DFT results

## V₂Ru₃Ir₃ (P-6m2, #187), neutral vacant Ru site (Va_{Ru}), 24-atom simulation cell, with respect to the elemental phases
DFT-PBEsol results
defect formation enthalpy ΔHf: 2.5 eV

## SrMg₄Ga₂ (Cmmm, #65), (100)-oriented surface, slab thickness = 6.8 Å
r²SCAN+SOC results
remark: doubtful: it includes the strain energy of another functional's geometry
E_surf: 0.9 J/m2

## Ti₆O (Cmmm, #65), (100)-oriented surface, slab thickness = 8.8 Å
DFT-r2SCAN results
average nearest-neighbour interatomic distance: 2.183 Å
film thickness measured between the outermost atomic centers: 7.227 Å
minimum atomic pair distance r_min: 2.048 Å

## HfCo₄Ag (F-43m, #216), Rh-on-Co substitution (Rh_{Co}), 1 out of 16
DFT-r2SCAN results
lattice parameter a: 6.862 Å
average distance from the dopant site to its 6 nearest neighbors: 2.516 Å
volume change per atom: 1.399 %

## Ta₅Ru₆Cu (Immm, #71)
DFT-PBEsol results
ΔEf: -0.3 eV per atom

## HfNi₄Ga₃ (P4/mmm, #123)
TM results
V/N: 13 Å³/atom

## La₉In₃O₂ (P-3m1, #164)
BEEF-vdW results
density of states within about 0.4 eV of the Fermi energy: 1.068 states/eV per atom

## ordered In₀.₂₅Al₀.₇₅P₀.₂₅As₀.₇₅ (P3m1, #156), (11-20)-oriented surface, slab thickness = 10.1 Å
DFT-HSE06 results
average nearest-neighbour interatomic distance: 2.432 Å
film thickness measured between the outermost atomic centers: 9.050 Å
minimum atomic pair distance r_min: 2.310 Å

## ScAl₃As₄S₁₆ (I-4, #82)
DFT-r2SCAN results
harmonic average of the effective mass of holes over crystal directions: 1.695 mₑ

## Mg2SSe (I-42d), (110) surface, 12.3 Å film
PET-MAD-S 1.6 (machine-learned potential) results
E_surf: 0.6 J/m2

## TiAs (titanium arsenide) (P2₁3, #198), (001)-oriented surface, slab thickness = 12.5 Å
DFT (LDA) results
vacuum work function: 4.6 eV

## Al₅Se₈, (001)-oriented slab, about 10 Å thick, with tellurium in place of the outermost selenium
TM results
remark: doubtful
density of states within about 0.2 eV of the Fermi energy: 0.246 states/eV per atom